pristine Cu(111) compared to a-HfO2 with a surface OH density of 6.7 per nm², initial uptake of trichloro(cyclopentadienyl)hafnium after the inhibitor bis(dimethylamino)dimethylsilane (100 Pa; a full layer wherever it stays), p_precursor = 10 Pa by transition-state theory on r²SCAN+rVV10 (no better than guessing on published processes) (remark: this method missed its lab check on sticking probabilities; first steps on ideal surfaces, not a film's selectivity; one patch of a glass that a learned potential made; the limits are for a further step that takes 1 s or no time; this approach missed its lab check on selectivity; uptake on HfO2 is rough) => minimum log10 ratio of the uptake rate on Cu(111) to that on HfO2 at 150 °C 10.2, minimum log10 ratio of the uptake rate on Cu(111) to that on HfO2 at 250 °C 5.5, minimum log10 ratio of the uptake rate on Cu(111) to that on HfO2 at 350 °C 2.3, upper limit of the common logarithm of the uptake rate on Cu(111) divided by that on HfO2, 150 °C 13.1, upper limit of the common logarithm of the uptake rate on Cu(111) divided by that on HfO2, 250 °C 11.2, upper limit of the common logarithm of the uptake rate on Cu(111) divided by that on HfO2, 350 °C 9.9